r2SCAN meta-GGA predicts that orthorhombic Cs6O2ClBr (Cmmm) (in the Rb6O2ClBr lattice) has a polycrystalline shear modulus in the Voigt-Reuss-Hill approximation of 7.44 GPa, a Young's modulus (Voigt–Reuss–Hill average) of 20.85 GPa, a Voigt-Reuss-Hill Poisson ratio ν_VRH of 0.402, a vL (polycrystal) of 3.040 km s⁻¹ and a vt (polycrystal) of 1.232 km s⁻¹.

As measured, AgInTe2 (I-42d) has a formation enthalpy of -123 kJ/mol. HSE06 hybrid DFT predicts that AgInTe2 (I-42d) has a formation energy from the elements of -0.42 eV atom⁻¹.

r2SCAN meta-GGA predicts that rhombohedral Sc4Co3 (R-3m) (in the Sc4Ir3 lattice) has a bulk modulus of 62 GPa.

MACE-MPA-0 (machine-learned potential) predicts that monoclinic PdCo2Sn4 (C2/m) has a polycrystalline shear modulus in the Voigt-Reuss-Hill approximation of 45.70 GPa, a Young's modulus (Voigt–Reuss–Hill average) of 119.0 GPa, a Voigt-Reuss-Hill Poisson ratio ν_VRH of 0.302, a vL (polycrystal) of 4.284 km s⁻¹, a vt (polycrystal) of 2.281 km s⁻¹ and a θD from elastic constants of 284.9 K.

r2SCAN meta-GGA predicts that hexagonal MnFe6Ge (P-6m2) (uniaxial strain ∥ [11-20]: +1.2%) has a total magnetic moment per atom of 2.38 μB/atom.

DFT (PBEsol) predicts that monoclinic Sr2CrSbO6 (C2/m) (parallel (FM) spin order) has a total magnetic moment per atom of 0.30 μB/atom.

In experiments on CrGe (FeSi type (B20), P213), a = 4.789 Å. DFT (PBEsol) gives FeSi-type chromium monogermanide (parallel (FM) spin order) an a of 4.699 Å, a calculated density of 7.978 g/cm^3 and a mean NN distance of 2.377 Å.

DFT (PBEsol) gives monoclinic Ca2Co2N3 (C2/m) (under an applied pressure of 5 GPa) a V/N of 11.8 Å³ per atom.

PBEsol+SOC predicts that tetragonal CeRu2Sb2 (I4/mmm) has an electronic DOS in a window of about ±0.2 eV centered on the Fermi energy of 1.700 states/eV per atom, a maximum local spin moment of 0.677 μ_B and a magnitude of the largest atomic orbital magnetic moment of 0.707 μ_B.

SCAN predicts that tetragonal TiVO4 (I-4m2) has an electronic DOS in a window of about ±0.2 eV centered on the Fermi energy of 0.530 states/eV per atom, a near-EF spin polarization of 99.97 % and a maximum local spin moment of 1.046 μ_B.

DFT (PBEsol) predicts that tetragonal Pu2Pt2Pb (P4/mbm) has a calculated density of 16.37 g/cm^3, a mean NN distance of 2.863 Å, an a of 7.709 Å, a lattice constant c of 3.706 Å and an average of the 4 shortest interatomic distances from the Pb site of 3.035 Å.

DFT (PBEsol) gives Rh3Pt2Ni (P3m1) (remark: not the ground state) a formation energy from the elements of 0.07 eV atom⁻¹.

TM gives orthorhombic SnGe2C4Si (Aem2) (remark: doubtful: it includes the strain energy of another functional's geometry) a ΔE vs. I-4 order of 4.945 meV per atom.

r2SCAN meta-GGA gives tetragonal Cd4SnSe5 (I4/mmm) (uniaxial strain ∥ [110]: -0.75%) a mean lateral strain ε_lat of 0.210 %.

HSE12s gives trigonal Pb3Zn3S2Se4 (P-3m1) (remark: doubtful: so small a gap may close between the k-points) a calculated bandgap of 0.05 eV.

PBEsol+D3 predicts that tetragonal sulphur trioxide (P-421c) (under an applied pressure of 3 GPa) has a calculated bandgap of 5.95 eV.